Computed values

| Formula | Case | Theory | Remark | Negative of the energy of occupied level 1 relative to vacuum, counted from the highest, degenerate levels grouped [eV] | Negative of the energy of occupied level 2 relative to vacuum, counted from the highest, degenerate levels grouped [eV] | Negative of the energy of occupied level 3 relative to vacuum, counted from the highest, degenerate levels grouped [eV] | Negative of the energy of occupied level 4 relative to vacuum, counted from the highest, degenerate levels grouped [eV] | Negative of the energy of occupied level 5 relative to vacuum, counted from the highest, degenerate levels grouped [eV] | Negative of the energy of occupied level 6 relative to vacuum, counted from the highest, degenerate levels grouped [eV] |
|---|---|---|---|---|---|---|---|---|---|
| gaseous IF2 | name: iodine difluoride | G0W0@ωB97X-D3(BJ)//ωB97X-D3(BJ) | not checked against measurements | 11.0 | 11.3 | 11.8 | 13.4 | 13.9 | 14.2 |